DFT results

orthorhombic La₂PtNiZn₄ (space group Amm2); HSE06; mean atomic volume: 19.7 Å³/atom